According to r2SCAN-D4/SMD//B3LYP-D4, Al–N bond cleavage in Al(NH₂)₂(NH₃)-NHAl(NH₂)₂(NH₃) (a cluster model of AlN) by H₃PO₄ in aqueous solution (3 further explicit waters, etchant at 1 mol/L, a path on which the metal first binds the new group) (remark: this method missed its lab check; the metal has fewer neighbors than in many solids, so may react far more easily than its film; the metal may hold too few waters; ωB97M-V's barriers on metals are below measured ones; forms with a further bridge, which can be much lower, were left out) has a maximum Gibbs energy rise from the reactants or any minimum to a later transition state at 25 °C of 59.5 kJ/mol and a decadic logarithm of the Eyring–Polanyi rate per bond in s⁻¹ at 25 °C with etchant at 1 mol dm⁻³ of 2.4. According to PBEsol ΔSCF on HSE06 geometries, a Si atom (bonded to 1 H at 1.65 Å, 3 Si at 2.32 to 2.34 Å and 1 Ge at 2.58 Å; bonded to the added H; 6.6 Å into the Si0.5Ge0.5 from the interface) at interstitial H (charge -1; 7.5 Å into the Si0.5Ge0.5 from the interface) in a stack of heteroepitaxial Si₀.₅Ge₀.₅ on Si(001) constrained to the substrate's in-plane lattice constant (remark: atoms' shifts narrowly missed their lab check; one small model of the interface; the frozen core made Si's shifts 12% too large in test molecules) has a defect-induced shift in the Si 2p binding energy of the same atom of -0.39 eV, a ΔE_B^initial(Si 2p) vs. the same atom without the defect of -0.43 eV and a final-state contribution to the Si 2p core-level shift relative to the same atom without the defect of 0.04 eV. At the GGA-PBEsol level, interstitial S at the 1/2⟨111⟩ edge dislocation in Ta (Im-3m) (Burgers vector 1/2⟨111⟩, line along ⟨112⟩, glide plane (110), one defect per 8.0 Å of line) shows a S nearest-neighbour distance in bulk of 2.22 Å and a Löwdin charge of S in the bulk of 0.29 e. At the HSE06 on r2SCAN+rVV10 geometries level, antipolar orthorhombic Pbca HfO₂ with cation fractions of 6.25% calcium and 12.5% tantalum (stress-free, one quasi-random Hf26Ta4Ca2O64 cell) (remark: not checked against measurements) shows an energy relative to the polar o-phase (Pca2_1) of -9.2 meV per formula unit. According to r2SCAN+rVV10, the etch step F2(g) → F (on the site's neighbour Si) + F (on the site's own Si), with the surface's Si-Si parted (the first reaction of F2 near the Si-Si back bond of (*Si)(*SiH)SiF2; once the site has reacted with 1 HF) on slab of Si(110) whose top-layer atoms are each capped with one H (1.25 nm² cell) (remark: the saddle may be that of another motion) has a ZPE(TS) − ZPE(adsorbed reactant) of 0.01 eV and a change in zero-point energy from the separated reactants to the transition state of 0.01 eV. At the optB88-vdW//rev-vdW-DF2 level, AlH(CH3)2 adsorbed on Al-terminated RuAl(100) precovered with 1.9 PF3 per nm² (1.07 nm² cell) (remark: the same calculation in rev-vdW-DF2 missed its lab check on clean surfaces; it may split as it lands) shows an E_ad (negative = bound) of -2.18 eV and a shift in adsorption energy vs. the clean surface (positive if weaker) of -0.21 eV. At the r²SCAN level, cubic LiF (Fm3̄m) (in tension along [111], other stresses relaxed) (remark: past the first instability in r2SCAN) shows a transverse strain perpendicular to the loading direction and to [11̄0] at 47.5% tensile strain of 3.9 %, a transverse strain perpendicular to the loading direction and to [11̄0] at 50% tensile strain of 4.7 %, a transverse strain perpendicular to the loading direction and to [11̄0] at 52.5% tensile strain of 5.3 %, a transverse strain perpendicular to the loading direction and to [11̄0] at 55% tensile strain of 6.0 % and a transverse strain perpendicular to the loading direction and to [11̄0] at 57.5% tensile strain of 6.9 %. At the LAK on r2SCAN geometries level, Te-site-doped ZnTe (F-43m) with 2.8×10²⁰ P atoms per cm³ (1.56% of that sublattice) (periodic array of neutral dopants, at the undoped r2SCAN+rVV10 lattice, no spin-orbit coupling) (remark: not checked against measurements) shows an energy difference between the valence band edge and the Fermi level (E_v − E_F) of 0.100 eV and an E_C − E_F of 2.212 eV. According to r2SCAN+rVV10//rev-vdW-DF2, cyclo[C(CH₂CH₃)(SiH)CHCHCHCH]_ads → cyclo[C(CH₂CH₃)(Si)CHCHCHCH]_ads + H_ads at the Co/Si-terminated CoSi₂(110) surface (remark: not checked against measurements) has a Δ_rE for separately adsorbed species of -0.23 eV. According to r²SCAN, C interstitial migration in orthorhombic TiSi₂ (Cmcm) (at the highest saddle for diffusion in three dimensions, C next to 3 Si and 2 Ti) has a partial charge on carbon from Bader analysis of -2.66 e and a Bader atomic volume of carbon of 13.6 Å3. According to harmonic transition-state theory on rev-vdW-DF2, splitting of AlH₃(N(CH₃)₃)* into AlH₃* and N(CH₃)₃* on the Mo(110) surface precovered with 5.3 I per nm² (1.12 nm² cell) (remark: this method missed its lab check on clean surfaces' barriers; the layer rearranges into a higher form than its reference, and a lower one may exist; no saddle, and the path may rise further; may be too fast, as any rise to the separated fragments isn't counted) has a log10(reaction probability per collision from the gas) at 300 °C, site blocking by the layer ignored of 0.0. According to r2SCAN+rVV10//rev-vdW-DF2, Ir(C2H4)2(acac) adsorbed on Ir(111) precovered with 2.5 acac per nm² (1.61 nm² cell, acac: acetylacetonate) (remark: the same calculation in rev-vdW-DF2 missed its lab check on clean surfaces; it may split as it lands; it binds differently on the clean surface) has a shift in adsorption energy vs. the clean surface (positive if weaker) of 1.96 eV.